Simulation summary

a-GaZnO (Ga:Zn = 5:1), Ga atom (bonded to 4 O; 2.60 Å from the defect) at interstitial H (charge -1; as a hydroxyl; nearest metals Ga at 2.3 Å, Ga at 2.4 Å, Ga at 2.6 Å, Ga at 2.7 Å and Zn at 3.1 Å) | r2SCAN (remark: not checked against measurements; a learned potential made the glass; metals trap two of the electrons; without the cell's charged background, about 0.2 eV higher per unit of positive charge; with the core hole its sign may differ) | initial-state Ga 1s binding-energy shift (relative to its element's mean in the defect-free film) 0.16 eV | initial-state Ga 1s binding-energy shift (relative to the same atom without the defect) 0.02 eV
a-In–Ga–Zn–O with cation ratio In:Ga:Zn = 1:4:1, Ga atom (bonded to 5 O; 3.30 Å from the defect) at interstitial H (charge -1; as a hydroxyl; nearest metals Ga at 2.4 Å, In at 2.7 Å, Ga at 3.0 Å, Ga at 3.3 Å and Ga at 3.4 Å) | r2SCAN (remark: not checked against measurements; a learned potential made the glass; metals trap two of the electrons, and in HSE06 such forms are almost never as stable as charge +1; includes a lasting rearrangement of the glass; without the cell's charged background, about 0.2 eV higher per unit of positive charge; with the core hole its sign may differ) | initial-state Ga 1s binding-energy shift (relative to its element's mean in the defect-free film) 0.29 eV | initial-state Ga 1s binding-energy shift (relative to the same atom without the defect) 0.24 eV
a-InGaO (In:Ga = 1:5), Ga atom (bonded to 4 O; 3.91 Å from the defect) at an O vacancy holding one H (charge +1; as H on metal; the missing O was bonded to 1 In and 2 Ga; nearest metals Ga at 1.7 Å, Ga at 1.8 Å, In at 2.6 Å, Ga at 3.3 Å and In at 3.7 Å) | r2SCAN (remark: not checked against measurements; a learned potential made the glass; without the cell's charged background, about 0.2 eV higher per unit of positive charge; with the core hole its sign may differ) | initial-state Ga 1s binding-energy shift (relative to its element's mean in the defect-free film) 0.40 eV | initial-state Ga 1s binding-energy shift (relative to the same atom without the defect) 0.23 eV
amorphous Ga-Zn oxide (Ga:Zn = 2:1), Ga atom (with a share of the trapped electrons; neighbours O at 1.87, 1.90 and 1.96 Å; nearest metal Zn at 2.71 Å; 2.79 Å from the defect) at interstitial H (charge -1; as a hydroxyl; nearest metals Zn at 2.3 Å, Ga at 2.4 Å, Ga at 2.5 Å, Ga at 2.7 Å and Ga at 2.8 Å) | r2SCAN (remark: not checked against measurements; a learned potential made the glass; metals trap two of the electrons; includes a lasting rearrangement of the glass; without the cell's charged background, about 0.2 eV higher per unit of positive charge; with the core hole its sign may differ) | initial-state Ga 1s binding-energy shift (relative to its element's mean in the defect-free film) 0.34 eV | initial-state Ga 1s binding-energy shift (relative to the same atom without the defect) 0.26 eV
amorphous Ga$_2$O$_3$, Ga atom (bonded to 4 O; 3.63 Å from the defect) at an O vacancy holding one H (charge -1; as H on metal; the missing O was bonded to 3 Ga; nearest metals Ga at 1.5 Å, Ga at 1.8 Å, Ga at 2.2 Å, Ga at 3.3 Å and Ga at 3.4 Å) | r2SCAN (remark: not checked against measurements; a learned potential made the glass; metals trap two of the electrons; without the cell's charged background, about 0.2 eV higher per unit of positive charge; with the core hole its sign may differ) | initial-state Ga 1s binding-energy shift (relative to its element's mean in the defect-free film) 0.29 eV | initial-state Ga 1s binding-energy shift (relative to the same atom without the defect) -0.12 eV